With r²SCAN, we obtain for ZrCl (space group R-3m, rhombohedral) an average plasma frequency parallel to the layers calculated with r2SCAN of 1.40 eV.